Calculated properties

At the r²SCAN on r²SCAN+rVV10 geometries level, a free-standing (-111) film of 5 cation layers cut from monoclinic (P21/c) ZrO2 (with 1 HCl taken up on each face per 44 Å² cell) (remark: not checked against measurements) shows a γ<sub>surf</sub> (mean of both faces, relative to the crystal and free HCl at 0 K) of 0.44 J m-2, an energy with respect to the bulk monoclinic (P21/c) phase and isolated HCl at 0 K of 122.5 meV per cation and an integral adsorption energy per HCl, starting from the uncovered film (negative for exothermic uptake) of -1.933 eV.
According to LDA on r²SCAN+rVV10 geometries, a free-standing (100) film of 6 cation layers cut from antipolar orthorhombic (Pbca) HfO2 (indexed on a 10.0 × 5.2 × 5.0 Å cell, with 2 × (O replaced by 2 F) on each face per 26 Å² cell) (remark: not checked against measurements) has a γ<sub>surf</sub> (mean of both faces, relative to the crystal and free HF and H2O at 0 K) of -1.02 J m-2, an E − E<sub>ref</sub> (ref.: bulk monoclinic P21/c with isolated HF and H<sub>2</sub>O at 0 K) of -250.3 meV per cation, a bulk energy of the parent phase with respect to monoclinic P21/c bulk of 28.9 meV per cation, an E<sub>sub</sub> per substitution of 2 F for one O on the pristine slab, using HF and producing H<sub>2</sub>O (negative when energetically favoured) of -2.617 eV and an absolute electrostatic potential energy difference between the vacuum regions on either side of the slab of 0.00 eV.